Computed values

We ran r2SCAN+U on LaMnRhO4 (space group P-1) and found that its volume is 11.9 Å³ per atom.
We ran r2SCAN+DMFT at 600 K with a fixed double counting on Mn2RuP3 (space group Pnma) (double counting: fixed, bands: r2scan, kelvin: 600) and found that its magnetic ions' share of the states at the poorer edge of the gap by DMFT, taken as 0 if there is no gap or a wide band sets it is 0.00 %.
When Zn4P2S (space group P43212) is calculated with r2SCAN+rVV10, the density is 4.54 g/cm³, the energy above competing phases is 24 meV/atom and the cohesive energy is 2.85 eV/atom.
We ran r2SCAN+U on CdMnO3 (space group R-3c) and found that its largest atomic moment is 2.60 μB, its magnetisation is 0.00 T and its lead of parallel spins over the best other order is -5 meV per magnetic atom.
When HfNbFe3Cu (space group R3m) is calculated with r²SCAN, the shear modulus is 77 GPa and the Young's modulus is 199 GPa.
We ran r²SCAN on Co10Ni2Pd4N3 (space group I4/mmm) and found that its largest atomic moment is 1.99 μB, its magnetisation is 1.16 T, its size of the spin polarisation at Fermi level is 88 % and its lead of parallel spins over the best other order is 67 meV per magnetic atom.
We ran r2SCAN+U on Ca2FeAl2Si3O12(OH) (space group P21/m) and found that its net moment per magnetic atom with spins free to turn is 0.00 μB.
We ran r²SCAN on Na2CoO3 (space group Cmc21) and found that its largest atomic moment is 2.80 μB, its magnetisation is 0.00 T and its lead of parallel spins over the best other order is -308 meV per magnetic atom.
We ran r²SCAN on YRhZnSi (space group Cmcm) and found that its energy of formation is -0.77 eV per atom.
We ran HSE on Cs4AsS5 (space group C2/m) and found that its computed least direct gap is 2.52 eV and its computed band gap with spin-orbit coupling is 2.46 eV.
When Ni2BeAlAs (space group P3m1) is calculated with r²SCAN, the density is 6.18 g/cm³, the energy above competing phases is 118 meV/atom, the cohesive energy is 4.30 eV/atom and the states at Fermi level is 0.26 per eV per atom.
We ran r2SCAN+rVV10 on Y2Mn2Te5 (space group C2/m) and found that its density is 5.66 g/cm³, its energy above competing phases is 55 meV/atom and its cohesive energy is 4.26 eV/atom.